Calculated properties

B2GP-PLYP-D3(BJ)//ωB97X-D3(BJ) predicts that dissociative electron ionisation of an isolated CoHCl molecule into CoCl⁺, atomic hydrogen and 2 outgoing electrons (remark: not checked against measurements) has a thermochemical threshold energy at 0 K of 11.32 eV.
rev-vdW-DF2 gives an ordered monolayer of the phosphonic acid C10H6F17O3P (R-PO(OH)2 → RPO3H* + ½ H2, R = 1H,1H,2H,2H-perfluorodecyl) on bare Cu(111) (3.64 molecules per nm², 2 per cell) a number of gauche bonds in the tails of 0 per cell, a mean number of bonds to the surface of 2.5 per molecule and a mean bond length from the molecule's O to the surface's Cu of 2.11 Å.
r2SCAN gives a Zn atom (bonded to 4 O; 3.98 Å from the defect) at an O vacancy holding one H (charge -1; as H on metal; the missing O was bonded to 1 In and 3 Zn; nearest metals Zn at 1.8 Å, Zn at 2.2 Å, In at 2.3 Å, Zn at 2.5 Å and Zn at 3.1 Å) in a-InZnO (In:Zn = 1:5) (remark: such values missed their lab check; a learned potential made the glass; it may ionize in a larger cell; metals trap two of the electrons, and in HSE06 such forms are almost never as stable as charge +1; the sign means little, as η is near 1) a quadrupole coupling C_Q of ⁶⁷Zn of 34.8 MHz and a field-gradient asymmetry η of 0.99.
rev-vdW-DF2 gives cyclo[CCCCHCH]* → CCHCHCC* on Ru(10-15) (remark: this method missed its lab check) an activation barrier from the adsorbed reactant of 0.18 eV.
ωB97M-V//ωB97X-D3(BJ) gives dissociative electron capture by gaseous OsOCl4 to give OsCl4 + O⁻ (remark: not checked against measurements; a ground state's spin is unsure) a thermochemical threshold energy at 0 K of 2.99 eV.
r2SCAN gives the (111) ISF in GaSb [F-43m, No. 216] (in a short supercell) an expansion normal to the fault of 0.036 Å.
ωB97M-V//ωB97X-D3(BJ) predicts that dissociative electron capture by gaseous SnH2I2 to give SnH2I + I⁻ (remark: not checked against measurements) has a thermochemical threshold energy at 0 K of -0.36 eV.
r2SCAN+rVV10 predicts that P21/c ZrO2 with 6.25% of the cations replaced by Ca, charge-balanced by O vacancies at 3.12% site concentration (stress-free, one quasi-random Zr30Ca2O62 cell) has a mean static permittivity (at fixed strain) of 19.3, a lowest principal static permittivity (at fixed strain) of 16.5, a middle principal static permittivity (at fixed strain) of 20.1 and a highest principal static permittivity (at fixed strain) of 21.2.
HSE06 on r2SCAN geometries predicts that a Zn atom (bonded to 4 O; 3.84 Å from the defect) at an O vacancy (charge 0; the missing O was bonded to 2 In, 1 Ga and 1 Zn; nearest metals Ga at 1.6 Å, In at 1.9 Å, Zn at 2.0 Å, In at 2.3 Å and In at 3.6 Å) in non-crystalline InGaZnO4 formed by cooling at 270 kelvin per picosecond (remark: such values missed their lab check; a learned potential made the glass) has a quadrupole coupling C_Q of ⁶⁷Zn of 24.7 MHz.
r2SCAN+rVV10 predicts that (0001)-oriented wurtzite Al0.67Sc0.33N between shorted (111)-oriented aluminum electrodes (8 cation planes thick, ordered alloy with zigzag chains of the rarer cation, fcc Al strained to fit the film, abrupt single-domain model, with 1/3 N removed for each outermost cation at its top interface, polarized away from the top interface) (remark: not checked against measurements; an electrode reconstructed in the reference capacitor; includes any change in the interface's reconstruction) has an energy change from the stoichiometric interface (relative to N2 at 0 K, uncorrected) of 3.59 eV per N removed.
PBEsol gives a single H atom adsorbed on Ti(0001) (remark: the same calculation in r2SCAN+rVV10 missed its lab check on barriers; the program warned about an electronic state) a hopping diffusion barrier in the easiest direction of 0.254 eV.
PBE0-D3(BJ) on r2SCAN+rVV10 geometries gives one H2 molecule in hydrogenated amorphous SiC with 42 atomic percent hydrogen (simulated as Si40C44H60) (at one cell's bottleneck, centred 1.23 Å from the nearest atom of the undisturbed glass, closest contact H to H 1.76 Å) (remark: not checked against measurements; the glass is a bond-switching model) a barrier to permeation (highest point of the easiest path through the glass, relative to the free gas) of 0.27 eV and a barrier to diffusion (highest point of the easiest path through the glass, relative to the lowest site) of 0.41 eV.
CCSD(T)//ωB97X-D3(BJ) gives the YBr2 + Br⁺ + 2e⁻ channel in the electron ionization of gas-phase YBr3 (remark: not checked against measurements) a thermochemical threshold energy at 0 K of 16.32 eV.
ωB97X-D3(BJ) gives the transition state of the gas-phase ligand exchange SiCl4 + BH3 → SiHCl3 + BH2Cl (singlet path) a Si-Cl distance (breaking bond) of 2.27 Å, a Si-Cl Mayer bond order (breaking bond) of 0.69, a B-H distance (breaking bond) of 1.27 Å, a B-H Mayer bond order (breaking bond) of 0.54, a Si-H distance (forming bond) of 1.71 Å and a Si-H Mayer bond order (forming bond) of 0.42.
r2SCAN+rVV10 predicts that atomic F adsorbed on fluorinated rutile TiO2(110), with 5.2 terminal F and 5.2 bridging F per nm² (coverage 0.87 per nm²) (remark: not checked against measurements; depends on the slab's thickness; the surface is metastable, as it has a lower form; a bond of the surface opens) has an adsorption energy (negative if bound) of -2.06 eV and an adsorption energy (against half a free F2 molecule) of -1.20 eV.
DD-RSH-CAM gives an interstitial Ni atom (Ni_i) in wurtzite BeO (remark: a lower state may be missing; less sure for a partly filled d or f shell; the carriers may be the host's own; a charge may not be stable; the host's gap may be too wide; this method missed its lab check) a transition level above valence band (+3/+2) of 0.75 eV and a transition level below conduction band (+3/+2) of 10.92 eV.